Calculated properties

| Compound | Space group | Method | Remark | Electron effective mass [electron masses] |
|---|---|---|---|---|
| Pb2SnTi3O9 | P-3m1 | PBE+U | doubtful | 0.74 |
| Mg5ZnS5Se | P2 | DFT (LDA) | doubtful | 0.21 |